Calculated properties

Compound & Symmetry & Functional & Atomic volume [A^3/atom] \\
\hline
strontium scandium tantalum oxide (Sr2ScTaO6) & P4/mmm, No. 123 & SOGGA & 13.2 \\